Computed values

[r2SCAN+rVV10] free-standing (010) nanosheet of β-Ga₂O₃ (C2/m) containing 10 layers of cations, indexed on a 12.2 × 3.0 × 5.8 Å cell, with 2 H2O taken up on each face per 69 Å² cell (remark: not checked against measurements; sensitive to the arrangement of H): ⟨d_bond⟩ in cation layer 7 from the higher-E_vac face = 1.931 Å, ⟨d_bond⟩ in cation layer 8 from the higher-E_vac face = 1.927 Å, ⟨d_bond⟩ in cation layer 9 from the higher-E_vac face = 1.942 Å, ⟨d_bond⟩ in cation layer 10 from the higher-E_vac face = 1.858 Å